DFT results

CuLuSb2 (No. 129) by rev-vdW-DF2 → crystallographic density Dx 9.17 g/cm^3, energy above the convex hull of competing phases 18 meV atom⁻¹, electronic density of states at the Fermi level N(EF) 0.33 per eV per atom
CuAu-type BiNa by r2SCAN → crystallographic density Dx 6.82 g/cm^3, energy above the convex hull of competing phases -45 meV atom⁻¹, cohesive energy (E_coh) 2.07 eV atom⁻¹, electronic density of states at the Fermi level N(EF) 0.33 per eV per atom; vs lab value: density = 6.65 g/cm³ (X-ray)
Sr4V4O11 (Pm) by r²SCAN+U+rVV10 → crystallographic density Dx 5.18 g/cm^3, energy above the convex hull of competing phases 27 meV atom⁻¹
Ag3K2RbSb2 (No. 166) by r²SCAN+rVV10 → crystallographic density Dx 4.93 g/cm^3, energy above the convex hull of competing phases -14 meV atom⁻¹, cohesive energy (E_coh) 2.63 eV atom⁻¹